First-principles data

Within Boltzmann equation in PET-MAD, on a structure that the potential relaxed and DFT didn't, the sodium yttrium magnesium fluoride NaYMgF6 in P3, #143 (temperature: 300) is found to have an average phonon thermal conductivity at room temperature from Boltzmann transport with an ML potential of 2.45 W/(m K), a κ_L along the highest-κ_L direction (BTE, MLIP, 300 K) of 2.46 W/(m K), a lowest directional lattice thermal conductivity at room temperature from the Boltzmann transport equation with a machine-learning interatomic potential of 2.44 W/(m K), an anisotropy factor κ_lat(max)/κ_lat(min) at room temperature from the BTE with MLIP force constants of 1.01, a Tr(κ_L)/3 of the isotope-pure crystal at room temperature from the phonon Boltzmann equation with an ML interatomic potential of 2.45 W/(m K) and a mean frequency-normalised phonon linewidth at room temperature from MLIP-based Boltzmann transport of 4.30 %.